Q: What does r2SCAN+rVV10 give for the short-circuited Ir/o-Hf$_{0.5}$Zr$_{0.5}$O$_2$/Ir heterostructure (polar Pca2_1 phase, all layers (111)-oriented) (6 cation planes thick, ordered alloy, fcc Ir strained to fit the film, abrupt single-domain model, polarization counted from cubic fluorite, with 1/2 O removed and 1/2 F added for each outermost cation at its top interface, polarized toward the top interface) (remark: not checked against measurements; includes any change in the interface's reconstruction)?
A: The energy change from the stoichiometric interface (relative to O2 and F2 at 0 K, uncorrected) is -0.63 eV per O replaced.